Calculations on Li substituting for Nb in NbS in P-3m1 (1 in 18) with r2SCAN yield a substitution energy of -1.44 eV.
Calculations on the point defect Bi_Mg in MgCdZn2O4 in P-42m (1/4 substitution) with r2SCAN yield a substitution energy of 5.00 eV.
Calculations on the point defect Sb_Hg in Cd5HgSeTe5 in P3m1 (1/4 substitution) with MACE-MPA-0+D3(BJ) (machine-learned potential) yield a substitution energy of 1.42 eV.
Calculations on the point defect Au_Pd in SrMg4Pd2 in P4_2/mnm (1/8 substitution) with optPBE-vdW yield a substitution energy of -0.15 eV.
Calculations on the point defect Cl_Te (5-fold site) in Sc3Te4 in Cmmm (1/16 substitution) with PET-MAD-S 1.6 (machine-learned potential) yield a substitution energy of -0.16 eV.
Calculations on the point defect Si_Ge (site 2 of 3) in LaYRh2Ge4 in C2/m (1/16 substitution) with HSE06 yield a substitution energy of 0.03 eV.
With PET-OMat-S (machine-learned potential), we obtain for Mn substituting for Ti (next to 6 Pt, 4 Ti and 2 Zn) in Ti3Pt2Zn in Pmma (1 in 12) a substitution energy of 0.72 eV.
With HSE06, we obtain for the point defect Au_Mo in molybdenum monoboride in C2/c (1/14 substitution) a substitution energy of 3.92 eV.